DFT results

- ZrRh3Ge2 (P63/mmc), neutral Ge-on-Rh antisite (11-fold site), 36-atom cell, from the pure elements: GGA-PBEsol formation energy E_f 2.01 eV
- cubic BaSnO3 (Pm-3m), neutral Cu interstitial, 40-atom cell, from the pure elements: HSE (remark: doubtful: it includes the strain energy of another functional's geometry) formation energy E_f 4.57 eV
- Al3InP3As (Cm), neutral V_As defect, supercell size: 48 atoms, reference: pure elements: PET-OMat-S (machine-learned potential) formation energy E_f 3.77 eV
- Al2Sc3YN6 (C2/m), neutral Al_Sc defect (site 2 of 2), supercell size: 36 atoms, reference: pure elements: rev-vdW-DF2 (remark: doubtful: it includes the strain energy of another functional's geometry) formation energy E_f 2.13 eV
- Gd4Ba3O9 (R3), neutral V_Gd defect (site 1 of 4), supercell size: 32 atoms, reference: pure elements: GGA-PBEsol formation energy E_f 11.03 eV
- NbAlC (P4/nmm), neutral Al vacancy, 48-atom cell, from the pure elements: HSE (remark: doubtful: it includes the strain energy of another functional's geometry) formation energy E_f 0.39 eV
- Cd2SSe (I4_1/amd), neutral V_Se defect, supercell size: 32 atoms, reference: pure elements: PET-OMAD-S (machine-learned potential) formation energy E_f 1.93 eV
- Ge8S3Te5 (Cm), neutral Li_i defect, supercell size: 32 atoms, reference: pure elements: GGA-PBEsol formation energy E_f -0.39 eV
- SnTiMg2 (P4/mmm), neutral V_Sn defect, supercell size: 32 atoms, reference: pure elements: GGA-PBEsol formation energy E_f 2.61 eV
- PdHf2 (Fd-3m), neutral N_i defect, 24-site supercell, μ_Hf at the Hf-rich limit: PET-MAD-S 1.6 (machine-learned potential) formation energy E_f -4.48 eV
- InAl5P6 (C222), neutral Cu interstitial, 24-atom cell, from the pure elements: revTPSS (remark: doubtful: it includes the strain energy of another functional's geometry) formation energy E_f 1.83 eV
- Al2NP (Pmn2_1), neutral H_i defect, supercell size: 32 atoms, reference: pure elements: LDA (remark: doubtful: it includes the strain energy of another functional's geometry) formation energy E_f 0.20 eV
- GaRhMg (P31m), neutral V_Ga defect, supercell size: 27 atoms, reference: pure elements: PET-OMAD-S (machine-learned potential) formation energy E_f 2.07 eV
- AgAuZr6 (I4/mmm), neutral V_Au defect, supercell size: 32 atoms, reference: pure elements: SOGGA11 (remark: doubtful: it includes the strain energy of another functional's geometry) formation energy E_f 2.05 eV
- Hf2TiGeO8 (P2/m), neutral O vacancy (next to 1 Hf and 2 Ti), 24-atom cell, from the pure elements: HSE (remark: doubtful: it includes the strain energy of another functional's geometry) formation energy E_f 5.87 eV
- Hf6PdGa2 (P-62m), neutral Ga vacancy, 27-atom cell, from the pure elements: PET-MAD-S 1.6 (machine-learned potential) formation energy E_f 3.23 eV
- Zn4S3Te (R3m), neutral V_Zn defect (site 4 of 4), supercell size: 32 atoms, reference: pure elements: r²SCAN (remark: doubtful) formation energy E_f 3.28 eV
- Al3In2P5 (Cm), neutral V_Al defect (site 1 of 3), supercell size: 30 atoms, reference: pure elements: SevenNet-0 (machine-learned potential) formation energy E_f 2.74 eV
- LaRhAl11 (P-1), neutral Al vacancy (next to 10 Al), 26-atom cell, from the pure elements: LAK (remark: doubtful: it includes the strain energy of another functional's geometry) formation energy E_f 0.24 eV
- Pd5Si (Cmcm), neutral O_i defect, 36-site supercell, μ_Pd at the Pd-rich limit: r²SCAN formation energy E_f 0.60 eV
- Sc6PtTe2 (P31m), neutral Sc vacancy (12-fold site), 27-atom cell, from the pure elements: HSE (remark: doubtful: it includes the strain energy of another functional's geometry) formation energy E_f 1.59 eV
- LaY14Zr (P4/mmm), neutral Y vacancy (site 5 of 5), 32-atom cell, from the pure elements: GGA-PBEsol formation energy E_f 1.85 eV
- GaLi3Cs2O4 (Ibam), neutral V_Li defect (site 1 of 2), supercell size: 40 atoms, reference: pure elements: r²SCAN+D4 formation energy E_f 4.34 eV
- Ga4BAs3Sb2 (R3m), neutral V_As defect (site 1 of 3), supercell size: 40 atoms, reference: pure elements: GGA-PBEsol (remark: doubtful) formation energy E_f 1.78 eV
- NiCu2Al2 (R3m), neutral Cu-on-Al antisite (next to 6 Al and 6 Cu), 35-atom cell, from the pure elements: HSE (remark: doubtful: it includes the strain energy of another functional's geometry) formation energy E_f -0.32 eV
- BiSnInAu3 (R3), neutral Bi_i defect, supercell size: 24 atoms, reference: pure elements: LDA (remark: doubtful: it includes the strain energy of another functional's geometry) formation energy E_f -0.27 eV
- CoNb4As (P4/mcc), neutral V_Co defect, supercell size: 24 atoms, reference: pure elements: r²SCAN+rVV10 formation energy E_f 2.66 eV
- Mg2Au9Ag (P4/mmm), neutral Ag interstitial, 48-atom cell, from the pure elements: HSE (remark: doubtful: it includes the strain energy of another functional's geometry) formation energy E_f 3.48 eV
- Mo3S3Se2Te (P1), neutral O_i defect, supercell size: 36 atoms, reference: pure elements: HSE06+D3(BJ) (remark: doubtful: it includes the strain energy of another functional's geometry) formation energy E_f 1.31 eV
- In2B3N5 (Cm), neutral V_N defect (site 5 of 5), supercell size: 30 atoms, reference: pure elements: PET-OMat-S (machine-learned potential) formation energy E_f 4.03 eV
- AlGa3PAs3 (Pmm2), neutral P_Al defect, supercell size: 32 atoms, reference: pure elements: BLYP (remark: doubtful: it includes the strain energy of another functional's geometry) formation energy E_f 3.36 eV
- RuCo2CuAl4 (P4/mmm), neutral Co vacancy (site 1 of 2), 32-atom cell, from the pure elements: HSE (remark: doubtful: it includes the strain energy of another functional's geometry) formation energy E_f 0.34 eV